r2SCAN+rVV10 and r2SCAN gives zinc triflate (R3̄) a position of the strongest infrared absorption band of 1219 cm-1, an IR intensity of the most intense mode of 3809 km/mol, a sum of IR intensities of 6934 km/mol and a highest longitudinal-optic (LO) polar mode frequency of 1311 cm-1.

r²SCAN predicts that FeSi-type RuSi (P213) has a position of the strongest infrared absorption band of 318 cm-1, an IR intensity of the most intense mode of 884 km/mol, a sum of IR intensities of 2502 km/mol and a highest longitudinal-optic (LO) polar mode frequency of 466 cm-1.

r2SCAN+U and HSE06 gives TiTaO₄ (P2₁/c) a position of the strongest infrared absorption band of 324 cm-1, an IR intensity of the most intense mode of 1286 km/mol, a sum of IR intensities of 9438 km/mol and a highest longitudinal-optic (LO) polar mode frequency of 821 cm-1.

r²SCAN predicts that durangite (NaAl(AsO₄)F) has a position of the strongest infrared absorption band of 830 cm-1, an IR intensity of the most intense mode of 564 km/mol, a sum of IR intensities of 4230 km/mol and a highest longitudinal-optic (LO) polar mode frequency of 966 cm-1.

r²SCAN predicts that parawollastonite (calcium metasilicate) (P2₁/c) has a position of the strongest infrared absorption band of 954 cm-1, an IR intensity of the most intense mode of 360 km/mol, a sum of IR intensities of 3426 km/mol and a highest longitudinal-optic (LO) polar mode frequency of 1135 cm-1.

r2SCAN+rVV10 and r2SCAN gives Sr₂AuBi (Fm3̄m) a position of the strongest infrared absorption band of 102 cm-1, an IR intensity of the most intense mode of 767 km/mol, a sum of IR intensities of 774 km/mol and a highest longitudinal-optic (LO) polar mode frequency of 123 cm-1.

r2SCAN+U+rVV10 and HSE06 predicts that C2H14Mn2N2O10P2 (P1) has a position of the strongest infrared absorption band of 2834 cm-1, an IR intensity of the most intense mode of 4036 km/mol, a sum of IR intensities of 26874 km/mol and a highest longitudinal-optic (LO) polar mode frequency of 3554 cm-1.

r²SCAN gives SrY₂Si₃O₁₀ (P1̄) a position of the strongest infrared absorption band of 869 cm-1, an IR intensity of the most intense mode of 1040 km/mol, a sum of IR intensities of 12256 km/mol and a highest longitudinal-optic (LO) polar mode frequency of 1094 cm-1.